DFT results

Crystal & Symmetry & Method & Formation enthalpy [eV per atom] \\
\hline
Ni3W & I4/mmm & MACE-MPA-0 (machine-learned potential) & -0.08 \\